Crystal & Case & Theory & Remark & Result \\
\hline
gaseous SiF3(acac) & name: (acetylacetonato)trifluorosilane & G0W0@ωB97X-D3(BJ)//ωB97X-D3(BJ) & - & binding energy of occupied level 1 counted down from the HOMO, degenerate levels counted once 10.2 eV; binding energy of occupied level 2 counted down from the HOMO, degenerate levels counted once 11.5 eV; binding energy of occupied level 3 counted down from the HOMO, degenerate levels counted once 13.5 eV; binding energy of occupied level 4 counted down from the HOMO, degenerate levels counted once 13.7 eV; binding energy of occupied level 5 counted down from the HOMO, degenerate levels counted once 13.8 eV; binding energy of occupied level 6 counted down from the HOMO, degenerate levels counted once 14.4 eV \\
the reaction Ti(HI)(NH)I3* → Ti(NH)I3* + HI* on N/Ti-terminated TiN(100) & - & rev-vdW-DF2 & this method missed its lab check & barrier height from the adsorbed reactant to the transition state 0.06 eV \\
aqueous oxidation of the Si-P bond of Si(OH)3-PH2 (a cluster model of phosphorus-doped silicon) by HO2⁻ & 3 further explicit waters, etchant at 1 mol/L, multistep oxidation & PBE0-D3(BJ)/SMD//B3LYP-D4 & this method missed its lab check & ΔG of the reactant complex vs. separated reactants (25 °C) -23.1 kJ mol⁻¹; Gibbs free energy change at 25 °C from the separated reactants to transition state 1 (Si-O bond-forming step) 23.8 kJ mol⁻¹; free-energy difference at 25 °C (first intermediate, an adduct, minus separated reactants) 5.9 kJ mol⁻¹; G(TS2) − G(separated reactants) for the Si–P bond-breaking step at 25 °C 21.2 kJ mol⁻¹; Gibbs free energy of the second intermediate (bond cleaved, new group on the central atom) relative to the separated reactants at 25 °C -16.2 kJ mol⁻¹; ΔG$_{TS3}$ (relative to separated reactants, P-O formation, O-O cleavage, T = 25 °C) 26.4 kJ mol⁻¹ \\
gas-phase silyl group transfer between SiH$_{2}$I$_{2}$ and SiHCl$_{3}$ producing SiHI$_{2}$SiCl$_{3}$ and H$_{2}$ & - & ωB97X-D3(BJ) & - & r(Si–H) of the reacting bond in the first reactant 1.48 angstrom; Mayer bond order (MBO) of the reactive Si–H bond in the first reactant 0.94; Hirshfeld charge of Si in the first reactant 0.24 e; R_H–Si (reacting bond in reactant 2) 1.47 angstrom; Mayer bond index for the H-Si bond that reacts in the second reactant 0.94 \\
amorphous form of In$_{2}$O$_{3}$ & O atom (bonded to 3 In; 2.96 Å from the defect) at two interstitial H from a split H2 (charge 0; as one H on metal and a hydroxyl; the metals nearest to either H are In at 1.9 Å, In at 2.1 Å, In at 2.6 Å, In at 2.6 Å and In at 3.1 Å) & r²SCAN & such values missed their lab check; a learned potential made the glass; includes a lasting rearrangement of the glass; the sign means little, as η is near 1 & ¹⁷O QCC (C_Q) -4.73 MHz; η (EFG) 0.97 \\
amorphous GaF3 & ligand transfer F* + TiCl4 → Cl* + TiFCl3, which hands Cl to a top Ga atom (originally bonded to 5 F), 1.39 nm² cell & RPBE//r2SCAN+rVV10 & r2SCAN+rVV10 missed its lab check on barriers; a higher saddle may lie on the way; a lower path may exist; one site of one small amorphous model; the barrier may be largely the molecule's release from another site; the saddle may be that of another motion & relative energy of the transition state, with the separated reactants as zero 0.17 eV; reverse activation barrier relative to the adsorbed products 0.06 eV \\
4H-silicon carbide & Ge-on-Si substitution paired with a Mg-on-Si substitution, on the hexagonal site of Si and the quasi-cubic site of Si, net spin 1 μB at charge -1 and 0 μB at charge -2 & r²SCAN & the pair isn't bound at some charges; from an extrapolated curve; such barriers missed their lab check, and real ones can be far lower & classical activation energy for hole capture at charge -2, from the CC diagram 0.94 eV \\
indium(III) phosphide & interstitial C atom, charge +2 & HSE06 (partly with r2SCAN force constants) + T-matrix & not checked against measurements; the defect's scattering is probably a little low; a charged defect's resonance can depend on the cell's size; from a small supercell, whose images affect the defect strongly & lowest resonant phonon-scattering frequency, sharp or broad, from the scattering phase shifts 1.3 THz \\